PBEsol gives Hf2ZrTiO8 (space group P-42m) (-0.5% biaxial strain parallel to (001)) a lowest zone-center optical phonon frequency (negative if imaginary) of 101.3 cm^-1, an average ε∞ of 5.653, an orientationally averaged refractive index in the long-wavelength limit of 2.378 and a ne − no of -0.002.
r2SCAN gives SrAg2S2 (space group I4/mmm) an electron effective mass of 0.19 mₑ.
Measurements on AlPO4 (berlinite (trigonal), P3121) find a density of 2.62 g/cm³ (from lattice parameters). HSE06 predicts that AlPO4 (space group Cmcm) has a density of 3.485 g cm⁻³, an average nearest-neighbor distance of 1.571 angstrom, a lattice parameter a of 5.096 angstrom, a cell parameter along the b axis of 7.578 angstrom, a lattice parameter c of 6.019 angstrom and an average distance from the P site to its 4 nearest neighbors of 1.532 angstrom.
r2SCAN predicts that Mo4Cu3 (space group Fmmm) has a density of 9.794 g cm⁻³, an average nearest-neighbor distance of 2.584 angstrom, a lattice parameter a of 3.392 angstrom, a cell parameter along the b axis of 3.900 angstrom, a lattice parameter c of 29.45 angstrom and an average distance from the Cu site to its 14 nearest neighbors of 2.799 angstrom.